Simulation summary

[DFT-HSE06] interstitial H in amorphous InGaZnO4 (cooling rate of 3 × 10¹² K/s), 168-atom sample no. 3, Fermi level at the conduction band minimum, against ½H2 (remark: a learned potential made the glass; not checked against measurements): lowest defect formation energy over all sites, charge state +1 = -0.83 eV, formation energy E_f at the most favorable site for charge -1, with the -1 state restricted to the hydride = 0.97 eV, formation energy of the charge -1 defect at its most stable site as an OH group with two electrons trapped alongside = 0.27 eV